Simulation summary

optB88-vdW//rev-vdW-DF2 predicts that the H-transfer step from adsorbed CH$_{3}$C(O)CHCHCHCH to the Pt(111) surface, CH$_{3}$C(O)CHCHCHCH* → CH$_{2}$C(O)CHCHCHCH* + H* (remark: the same calculation in rev-vdW-DF2 missed its lab check) has an energy barrier for the surface reaction from the adsorbed initial state of 0.96 eV.

r²SCAN+rVV10//rev-vdW-DF2 predicts that the reaction Ru(CH2CHCHCH2)(PhEt)* → Ru(CH2CHCHCH2)* + PhEt* on Ru(0001) (PhEt: ethylbenzene) (remark: the same calculation in rev-vdW-DF2 missed its lab check; a bond is so stretched that an adsorbate may be little more than its pieces) has an energy barrier for the surface reaction from the adsorbed initial state of 0.20 eV.

r²SCAN+rVV10//rev-vdW-DF2 gives the reaction CH3C(CH)CH3* → CH3C(C)CH3* + H* on Al-terminated D023-ZrAl3(110) (remark: the same calculation in rev-vdW-DF2 missed its lab check) an energy barrier for the surface reaction from the adsorbed initial state of 0.97 eV.

RPBE//rev-vdW-DF2 predicts that CH$_{3}$OH* → CH$_{3}$* + OH* on iridium(111) with a preadsorbed acac layer of 3.1 acac per nm² (1.61 nm² cell, acac: acetylacetonate) (remark: the layer has a lower arrangement that the search missed; the search may have missed a lower arrangement of the layer; only an estimate, as no saddle converged) has an energy barrier for the surface reaction from the adsorbed initial state of 2.57 eV and an apparent activation barrier, referenced to the gas-phase reactant of 2.64 eV.

RPBE//rev-vdW-DF2 gives the reaction Rh(CH2CHCH2)(CO)2* → Rh(CH2CCH2)(CO)2* + H* on Si-terminated MnP-type RhSi(011) (axes b < a < c) precovered with 7.6 CH3 per nm² (1.58 nm² cell) (remark: the layer rearranges into a higher form than its reference, and a lower one may exist; the barrier may be far too high, as the path may not begin at the reactant's lowest pose; the search may have missed a lower arrangement of the layer; the barrier may be too low, as DFT didn't follow the whole path; the reactant is unbound in this method, so this means little) an energy barrier for the surface reaction from the adsorbed initial state of 1.59 eV.

optB88-vdW//rev-vdW-DF2 gives Hf(NH$_{2}$)Br$_{3}$(a) → Hf(NH$_{2}$)Br$_{2}$(a) + Br(a) on HfN(100)-Hf/N (remark: the same calculation in rev-vdW-DF2 missed its lab check) an energy barrier for the surface reaction from the adsorbed initial state of 0.90 eV.

RPBE//rev-vdW-DF2 predicts that the reaction MoO2Br2* → MoO2Br* + Br* on Mo(321) precovered with 16.2 B per nm² (1.11 nm² cell) (remark: it may split as it lands; the search may have missed a lower arrangement of the layer) has an energy barrier for the surface reaction from the adsorbed initial state of 0.75 eV.

optB88-vdW//rev-vdW-DF2 gives the reaction WOCl4* → WOCl3* + Cl* on Si-terminated tetragonal WSi2(112) precovered with 4.8 CH3 per nm² (1.24 nm² cell) (remark: the same calculation in rev-vdW-DF2 missed its lab check on clean surfaces' barriers; includes a transfer of charge that depends on the cell, and is probably overstated; the surface itself rearranges; the layer rearranges into a higher form than its reference, and a lower one may exist; DFT didn't follow the whole path) an energy barrier for the surface reaction from the adsorbed initial state of 1.50 eV.

rev-vdW-DF2 predicts that the reaction Rh(hfac)(CO)2* → Rh(hfac)(CO)* + CO* on Rh(111) precovered with 0.6 hfac per nm² (1.57 nm² cell, hfac: hexafluoroacetylacetonate) (remark: this method missed its lab check on clean surfaces' barriers) has an energy barrier for the surface reaction from the adsorbed initial state of 0.43 eV, an apparent activation barrier, referenced to the gas-phase reactant of -2.81 eV and a transition-state destabilisation relative to the clean surface, both energies referenced to the gas (positive = less stable) of 0.17 eV.

RPBE//rev-vdW-DF2 predicts that the elementary step Zn(C$_{2}$H$_{5}$)(dmap)* → Zn(C$_{2}$H$_{5}$)* + dmap* over the Ni(111) slab (dmap: 1-dimethylamino-2-propoxide) has an energy barrier for the surface reaction from the adsorbed initial state of 0.07 eV and an apparent activation barrier, referenced to the gas-phase reactant of -0.24 eV.

rev-vdW-DF2 predicts that the reaction Ta(Cp)* → Ta(cyclo[CCHCHCHCH])* + H* on Si-terminated TaSi2(10-12) precovered with 11.8 Si per nm² (1.53 nm² cell) (remark: this method missed its lab check on clean surfaces' barriers) has an energy barrier for the surface reaction from the adsorbed initial state of 2.13 eV, an activation barrier for the back reaction starting from separately adsorbed products of 1.85 eV and a transition-state destabilisation relative to the clean surface, both energies referenced to the gas (positive = less stable) of -0.05 eV.

rev-vdW-DF2 gives Al(CH$_{3}$)$_{2}$Cl* → Al(CH$_{3}$)$_{2}$* + Cl* on Br-precovered, Al-terminated Al$_{3}$Ta(110) (7.2 Br/nm²) (1.4 nm² cell) (remark: this method missed its lab check on clean surfaces' barriers; the surface itself rearranges; the layer rearranges into a lower form than its reference; the layer has a lower arrangement that the search missed; counts from the reactant's rearranged layer; may include a further rebuilding of the surface) an energy barrier for the surface reaction from the adsorbed initial state of 0.61 eV.

optB88-vdW//rev-vdW-DF2 gives the step in which adsorbed Cu(dmap)2 gives adsorbed Cu(CH$_{3}$N(CH$_{3}$)CH$_{2}$C(CH$_{3}$)O)(dmap) and adsorbed H on Al-terminated θ-CuAl$_{2}$(001) precovered by 2.7 C$_{2}$H$_{5}$ per square nanometre (1.83 nm² cell, dmap: 1-dimethylamino-2-propoxide) (remark: the same calculation in rev-vdW-DF2 missed its lab check on clean surfaces' barriers; the surface itself rearranges; an adsorbed state may be short-lived; further bonds break past the saddle) an energy barrier for the surface reaction from the adsorbed initial state of 1.53 eV.

RPBE//rev-vdW-DF2 predicts that CHCHN(a) → C$_{2}$H$_{2}$(a) + N(a) on the Al-terminated (100) face of NiAl (remark: a much lower path may exist) has an energy barrier for the surface reaction from the adsorbed initial state of 1.89 eV.

RPBE//rev-vdW-DF2 gives CH$_{2}$N(a) → HCN(a) + H(a) on CoSi$_{2}$(110)-Co/Si an energy barrier for the surface reaction from the adsorbed initial state of 1.18 eV.

r²SCAN+rVV10//rev-vdW-DF2 predicts that the reaction PtF6* → PtF5* + F* on Si-terminated PtSi(011) (axes b < a < c) precovered with 5.1 F per nm² (1.58 nm² cell) (remark: the same calculation in rev-vdW-DF2 missed its lab check on clean surfaces' barriers; the surface itself rearranges; an adsorbed state may be short-lived; the barrier may be too high, as the path starts above the reactants' lowest state; the layer rearranges into a higher form than its reference, and a lower one may exist; a lower path, on which other bonds change too, may exist; further bonds break past the saddle) has an energy barrier for the surface reaction from the adsorbed initial state of 0.62 eV.